DFT results

## gaseous TaH5⁺, doublet, rearranged, cation of: tantalum pentahydride
ωB97X-D3(BJ) results
smallest Ta–H separation: 1.726 angstrom